First-principles data

α-cristobalite SiO$_2$(101) surface with 4.9 single silanol groups per nm², band of the antisymmetric deformation of CH3 bonded to Al (6 modes per cell) at the reacting site after the step O-SiMe3* + [AlMe2(OiPr)]2 → O-Al2Me3(OiPr)2* + SiMe4 (earlier: SiMe3(NMe2) binds at O-H and loses NMe2 as HNMe2), 1.6 nm² supercell / PBEsol (remark: not checked against measurements; the product may have lower forms; rough, from few k-points) / absolute IR intensity A per cell (E ∥ surface, both directions summed) 13 km/mol